Simulation summary

vdW-DF2 predicts that BaAlGe (P-6m2) (remark: without LO-TO splitting) has a highest Γ-point phonon frequency of 301 cm^-1.

GFN1-xTB (tight binding) predicts that Al4AsP3 (P-43m) ((111) in-plane biaxial strain of +0.75%) (remark: without LO-TO splitting) has a highest Γ-point phonon frequency of 376 cm^-1.

MACE-MPA-0 (machine-learned potential) predicts that LaBiSc2O6 (P-3m1) (remark: without LO-TO splitting) has a highest Γ-point phonon frequency of 620 cm^-1.

revPBE+D3(BJ) gives Al2AsSb (R3m) (+0.8% biaxial strain in the (10-10) plane) (remark: without LO-TO splitting) a highest Γ-point phonon frequency of 370 cm^-1.